{"compound": "amorphous In-Ga-Zn oxide (In:Ga:Zn = 2:1:1)", "system": "O atom (bonded to 2 In and 2 Zn; 2.80 Å from the defect) at interstitial H (charge +1; as a hydroxyl; nearest metals Zn at 2.3 Å, Ga at 2.4 Å, Zn at 2.9 Å, Zn at 3.0 Å and In at 3.0 Å)", "method": "r²SCAN", "remark": "not checked against measurements; a learned potential made the glass; the structure isn't a minimum in HSE06; without the cell's charged background, about 0.2 eV higher per unit of positive charge; with the core hole its sign may differ", "initial-state O 1s binding-energy shift (relative to its element's mean in the defect-free film) [eV]": 0.28, "initial-state O 1s binding-energy shift (relative to the same atom without the defect) [eV]": 0.49}